DFT results

BaCaO2 [Pnma] by HSE06 -> calculated widest band gap in the vicinity of the Fermi level 4.267 eV, calculated energy of the lowest unoccupied state relative to the highest occupied state 4.267 eV
Hg2Zn3Te5 [Cm], Te_i^0, 30 atoms/cell by HSE06 -> calculated widest band gap in the vicinity of the Fermi level 0.802 eV, calculated energy of the lowest unoccupied state relative to the highest occupied state 0.802 eV
BaSc2HfO6 [Pmc21] by HSE06 -> calculated widest band gap in the vicinity of the Fermi level 5.239 eV, calculated energy of the lowest unoccupied state relative to the highest occupied state 5.239 eV
InGa3Al2P6 [Pmm2], neutral Ga-on-P antisite (site 1 of 6), 24-atom cell by r2SCAN -> calculated widest band gap in the vicinity of the Fermi level 0.331 eV, calculated energy of the lowest unoccupied state relative to the highest occupied state 0.000 eV